Calculated properties

crystal	case	functional	remark	result
interstitial O near the a-HfO$_{2}$/a-InGa$_{3}$Zn$_{2}$O$_{8}$ interface	depth 0.1 Å in a-HfO$_{2}$ from interface 2, q = +2: 1 Hf and 2 O neighbours, q = -2: 2 Hf and 1 In neighbours	DFT-HSE06	one site in one model; a metastable level; not converged with the cell's size; this method missed its lab check; includes rebonding	optical (vertical) transition level ε$_{opt}$(-1→-2) with respect to the valence band maximum of amorphous InGa$_{3}$Zn$_{2}$O$_{8}$ 3.53 eV; relaxation energy after the vertical transition from charge -1 to -2 2.09 eV; configuration-coordinate difference ΔQ between the -1 and -2 charge states 22.6 amu^½ Å
pristine Ru(0001) slab	band of the antisymmetric C-H stretch of CH2 bonded to C and Zn (mixed with the antisymmetric C-H stretch of CH3 bonded to C; one mode per cell) at the reacting site before the step ZnEt* → Zn* + Et* (earlier: ZnEt2 dissociates at its bond to Et), lateral cell size 1.0 nm²	rev-vdW-DF2	not checked against measurements	I$_{IR}$ per cell (E ⊥ surface) 0.1 km/mol
a Ge dangling bond (backed by two Ge and one O) with Sb in place of the Ge near the interface of Al2O3 on Ge(001)	0.8 Å into the Ge from interface 1, the upper (001) face of Ge against Al2O3	DFT-HSE06	one site in one model	total spin magnetisation in charge state 0 0.00 Bohr magnetons; d$_{min}$ of the Sb atom (bond to O, q = 0) 2.104 Å; partial charge of the antimony atom from intrinsic atomic orbitals, charge state 0 0.61 e
AlAs	$\mathrm{C_{As}}$–$\mathrm{Te_{As}}$ complex, most favourable atomic arrangement for each defect charge	DFT-r2SCAN	not checked against measurements	relaxation volume in charge state 0 -18.0 Å³; lowest (most negative or least positive) strain derivative of the formation energy among defect orientations, (001) biaxial tension, q = 0 80 meV/%; biaxial strain coefficient of the defect formation energy ((001) plane, tensile positive), highest value over all orientations, charge state 0 94 meV/%; strain derivative of the defect formation energy for uniaxial stress along [110] (tensile strain positive), charge state 0, minimum over defect orientations 32 meV/%; maximum ∂E$_{form}$/∂ε over orientations, uniaxial tension along [110] with lateral relaxation, charge state 0 47 meV/%
a-InGaZnO (In:Ga:Zn = 1:2:1)	Zn atom (bonded to 4 O at 1.91 to 2.07 Å), pristine structure from quench run 8	HSE06 on r²SCAN geometries	such values missed their lab check; a learned potential made the glass	⁶⁷Zn quadrupolar coupling constant C_Q 25.0 MHz
hydroxylated monoclinic ZrO$_{2}$(-111) with 4.5×10¹⁴ cm⁻² bridging OH groups	reaction O-H* + SiH2Cl2 → O-SiH2Cl* + HCl (first ligand exchange), 1.33 nm² slab cell	r²SCAN+rVV10	this method missed its lab check on barriers; a higher saddle may lie on the way; the saddle covers only part of the step	activation energy from the adsorbed state 0.62 eV; ΔE‡ measured from the infinitely separated reactants -1.23 eV; E$_{a}$,overall incl. desorption (largest energy increase from any state to a later one) 1.58 eV
Al$_{0.75}$Sc$_{0.25}$N:Mg,Hf (2.08 and 2.08 cat%, respectively), layered hexagonal structure with the layers fixed flat	fully relaxed, single Al$_{34}$Sc$_{12}$HfMgN$_{48}$ SQS	DFT-PBEsol	not checked against measurements	energy relative to the wurtzite-type (B4) structure 65.4 meV per formula unit
the aqueous cleavage of the Si-O bond of SiF3-OSiH3 (a cluster model of SiO2) by HF2⁻	1 further explicit water, etchant at 1 mol/L, associative path	PBE0-D3(BJ)/SMD//B3LYP-D4	this method missed its lab check; with so few waters the separated reactants lie too high, so the etchant seems too reactive	ΔG of the first intermediate (adduct) vs. separated reactants at 25 °C -17.4 kJ/mol; ΔG(separated reactants → transition state 2) for forming the Si–O bond at 25 °C 8.8 kJ/mol; Gibbs free energy of the second intermediate (adduct) relative to the separated reactants at 25 °C 0.5 kJ/mol; Gibbs free energy at 25 °C of the 3rd activated complex (Si-O bond scission plus 2 hydrogen transfers) minus that of the isolated reactants 15.2 kJ/mol; ΔG of the product complex vs. separated reactants (25 °C) -21.4 kJ/mol